MACE-MPA-0+D3(BJ) (machine-learned potential) gives a neutral Zn-site vacancy (VZn) (site 2 of 2) in MgCd$_3$Zn$_2$S$_6$ in P3m1 (pure-element reservoirs, 36-atom supercell) a formation energy E$_f$ of 3.6 eV.